Ag9In2Sn (space group P2/m, No. 10) was studied in PBEsol, where its D(E) averaged from about 0.4 eV below to about 0.4 eV above E_F equals 0.290 states/eV per atom.

Within BLYP, Al substituting for Ga (site 1 of 3) in Lu2CoGa8 (space group P4/mmm) (12.5% Al) is found to have a D(E) averaged from about 0.4 eV below to about 0.4 eV above E_F of 0.378 states/eV per atom.

Within r2SCAN+SOC, the B(Al) defect (site 1 of 4) in TaTiAl8 (space group P2/m, No. 10) (1 in every 32 substituted) is found to have a D(E) averaged from about 0.4 eV below to about 0.4 eV above E_F of 0.477 states/eV per atom.

Within r2SCAN+D3(BJ), the Bi(Nb) defect in 1T-NbSe2 (11.1% Bi doping) (remark: doubtful: a reported test of magnetic order or of stability may not show what is said of it) is found to have a D(E) averaged from about 0.4 eV below to about 0.4 eV above E_F of 0.376 states/eV per atom.

SrCo2P2 (space group I4/mmm, No. 139) was studied in PBEsol, where its D(E) averaged from about 0.4 eV below to about 0.4 eV above E_F equals 0.702 states/eV per atom, its spin polarization ratio near the Fermi energy equals 15.27 % and its largest local spin magnetic moment μ_spin equals 0.329 μB.

The neutral La(i) defect in LaB6 (space group Pm-3m, No. 221) (28-atom host supercell) was studied in r2SCAN+rVV10, where its D(E) averaged from about 0.4 eV below to about 0.4 eV above E_F equals 0.208 states/eV per atom.

Within PBE, the neutral Vac(V) defect in VTaC2 (space group R-3m, No. 166) (28-atom host supercell) is found to have a D(E) averaged from about 0.4 eV below to about 0.4 eV above E_F of 0.388 states/eV per atom.

Within PBEsol, the neutral V(Cu) defect in CaCuO2 (space group P4/mmm, No. 123) (32-atom host supercell) is found to have a D(E) averaged from about 0.4 eV below to about 0.4 eV above E_F of 0.214 states/eV per atom.

The neutral V(Pt) defect in PtNiSi2 (space group P4mm, No. 99) (32-atom host supercell) was studied in WC, where its D(E) averaged from about 0.4 eV below to about 0.4 eV above E_F equals 0.280 states/eV per atom.

Within LAK, W2MoSi6 (space group C2/m) is found to have a D(E) averaged from about 0.4 eV below to about 0.4 eV above E_F of 0.089 states/eV per atom.

The neutral Sn(Ge) defect in ordered Sn0.25Ge0.125Si0.625 (space group R3m, No. 160) (32-atom host supercell) was studied in PBEsol, where its D(E) averaged from about 0.4 eV below to about 0.4 eV above E_F equals 0.076 states/eV per atom.

The Bi(Ge) defect in A15 Nb3Ge (25% Bi doping) was studied in r2SCAN (remark: doubtful), where its D(E) averaged from about 0.4 eV below to about 0.4 eV above E_F equals 0.844 states/eV per atom.

Within PBE, the neutral V(W) defect in alpha-WSi2 (27-atom host supercell) is found to have a D(E) averaged from about 0.4 eV below to about 0.4 eV above E_F of 0.173 states/eV per atom.

Within r2SCAN, the C(N) defect in Zr3N2 (space group R-3c, No. 167) (1 in every 12 substituted) is found to have a D(E) averaged from about 0.4 eV below to about 0.4 eV above E_F of 0.462 states/eV per atom.

Within vdW-DF-cx, the Br(S) defect (next to 2 Mo and 1 Zr) in ZrMoS4 (space group Pmma, No. 51) (12.5% Br doping) is found to have a D(E) averaged from about 0.4 eV below to about 0.4 eV above E_F of 0.480 states/eV per atom.

Hf6NbVN8 (space group P2/m, No. 10) was studied in PBEsol, where its D(E) averaged from about 0.4 eV below to about 0.4 eV above E_F equals 0.372 states/eV per atom, its spin polarization ratio near the Fermi energy equals 2.74 %, its largest local spin magnetic moment μ_spin equals 0.394 μB and its mixing enthalpy with respect to R-3m Hf3VN4 and R-3m Hf3NbN4 equals 3.519 meV atom⁻¹.